DFT results

Within PBEsol, Cd2Zn2SeS3 in Fmm2, No. 42 (remark: doubtful: it includes the strain energy of another functional's geometry) is found to have a mixing enthalpy with respect to P-4m2 CdZnS2 and P-4m2 CdZnSe2 of 3.881 meV/atom.